Simulation summary

| Formula | Symmetry | Theory | Result |
|---|---|---|---|
| PbF₃ | Pmn2₁ | HSE06+D3 | computed E_g^dir 3.15 eV; computed fundamental gap including spin–orbit effects 3.13 eV; density ρ 7.70 g/cm^3; energy relative to competing phases 11 meV per atom |
| Ga₃MoTe₅ | P312 | HSE06 | computed E_g^dir 1.54 eV; computed fundamental gap including spin–orbit effects 1.12 eV |